compound	case	theory	remark	result
a regular Si-Si bond near the interface of Si4O5N2 on Si(001)	1.0 Å into the Si from interface 1, total charge 0, reaction: among the atoms of Si-Si + HCl, a step that breaks Si-Si and Cl-H and forms Si-H, Si-Cl and Si-H	r2SCAN+rVV10 + transition-state theory with a kT/h prefactor	one path at one site in one model; a more direct path may be much lower; not checked against measurements	log10 of the zero-point-corrected forward rate per second (at 125 °C) 1.1; log10 of the zero-point-corrected forward rate per second (at 400 °C) 6.1; log10 of the zero-point-corrected reverse rate per second (at 125 °C) 3.6; log10 of the zero-point-corrected reverse rate per second (at 400 °C) 7.7
isolated Pb atom on a suspended pristine 1T-TiS2 monolayer	where it lands	r2SCAN+rVV10	-	Bader charge of Pb 1.09 e; shortest Pb-S distance 2.67 Å; shortest Pb-Ti distance 3.38 Å